1. CaNbO$_{3}$ (Imma): r2SCAN bulk elastic modulus 183 GPa